Computed values

| Compound | Case | Functional | Remark | Result |
|---|---|---|---|---|
| the reaction Ru(tmm)(CO)3* → Ru(CO)3* + tmm* on Ru(0001) precovered with 10.1 O per nm² | 1.59 nm² cell, tmm: trimethylenemethane | harmonic transition-state theory on rev-vdW-DF2 | this method missed its lab check on clean surfaces' barriers; the barrier may be far too high, as the path may not begin at the reactant's lowest pose; DFT didn't follow the whole path; may be too fast, as any rise to the separated fragments isn't counted | log10 k_f(200 °C) in s⁻¹ -4.7; log10 k_f(300 °C) in s⁻¹ -1.5; log10 k_f(400 °C) in s⁻¹ 0.8; log10 of the reactive sticking coefficient at 300 °C, neglecting site blocking by the layer -8.3 |
| the reaction Mo(N(CH3)2)2* + O* → Mo(CH3NCH2)(N(CH3)2)* + OH* on Mo(321) | - | harmonic transition-state theory on rev-vdW-DF2 | this method missed its lab check on barriers | lg(k_f/s⁻¹) at 200 °C, site-normalised, unit coverages 1.5; lg(k_f/s⁻¹) at 300 °C, site-normalised, unit coverages 3.4; lg(k_f/s⁻¹) at 400 °C, site-normalised, unit coverages 4.8; lg(k_rev/s⁻¹) at 300 °C, site-normalised, unit coverages 2.5 |